Formula & Space group & Functional & E$_{form}$ [eV per atom] \\
\hline
Cd$_3$Zn$_3$S$_2$Te$_4$ & Pm, monoclinic & r2SCAN meta-GGA & -0.61 \\
TaNbO$_5$ & Pmc2$_1$, orthorhombic & MACE-MPA-0 (machine-learned potential) & -2.81 \\